Simulation summary

HSE06 gives Ta4VMo (I4/mmm) a formation energy of -0.1 eV/atom.
rVV10 predicts that a two-dimensional (2D) nanosheet of TaSn2Se6 (C2/m, monoclinic) (1 monolayer) has a formation energy of -0.3 eV/atom.
r2SCAN+rVV10 gives Hf3SnSe8 (P2/m, monoclinic) (remark: doubtful: it includes the strain energy of another functional's geometry) a formation energy of -1.2 eV/atom.
WC gives Ba2HgAs2 (Cmc21, orthorhombic) (remark: doubtful: it includes the strain energy of another functional's geometry) a formation energy of -0.9 eV/atom.